Computed values

r2SCAN run on amorphous InGaZnO₄ (a-InGaZnO₄), In atom (bonded to 5 O at 2.04 to 2.33 Å), melt-quench model no. 3, without defects (remark: such values missed their lab check, which had only other elements; a learned potential made the glass; the sign means little, as η is near 1) finished: ¹¹⁵In C_Q = 233 MHz, asymmetry parameter η of the electric field gradient tensor = 0.90